Simulation summary

## cubic Fr₃MnH₆ (Fm3̄m, #225)
r2SCAN with spin–orbit coupling results
magnetization due to electron spin: 0.22 T

## cubic CaMg₂ (Fd3̄m, #227)
DFT-r2SCAN results
DOS at EF: 0.60 per eV per atom

## TbNiAl2 (Cmcm)
DFT-r2SCAN results
Tb 5d partial density of states at the Fermi level per eV per Tb atom: 0.63
Ni 3d partial density of states at the Fermi level per eV per Ni atom: 0.26
Al 3p partial density of states at the Fermi level per eV per Al atom: 0.28

## tetragonal Ca₂RhIr₃Ga₄ (P4̄m2, #115)
DFT-r2SCAN results
free-carrier plasma energy without interband screening: 3.84 eV
smallest principal value of unscreened ħω_p: 2.65 eV
lowest plasmon frequency: 13.73 eV
localized surface plasmon resonance quality factor −ε1/ε2 at 633 nm: 0.20
solar-weighted absorptance of an optically thick sample: 38 %
luminous transmittance of a 10 nm thick film: 21 %

## rhombohedral V₃Cr₃Si₂ (R32, #155)
DFT-r2SCAN results
V 3d partial density of states at the Fermi level per eV per V atom: 0.43
Cr 3d partial density of states at the Fermi level per eV per Cr atom: 0.61
Si 3p partial density of states at the Fermi level per eV per Si atom: 0.062

## tetragonal HfCu₄Zn₅ (P4/mmm, #123)
DFT-r2SCAN results
atomic volume: 13 Å^3/atom

## La3Ir2Ga3 (Cmcm)
DFT-r2SCAN results
closest Ir–Ga contact distance: 2.55 angstrom
closest La–Ga contact distance: 3.09 angstrom
closest La–Ir contact distance: 3.11 angstrom

## tetragonal CaMgAu (I4/mmm, #139)
DFT-r2SCAN results
mean Bader charge on calcium atoms: 1.38 e
mean Bader charge on magnesium atoms: 1.24 e
mean Bader charge on gold atoms: -2.63 e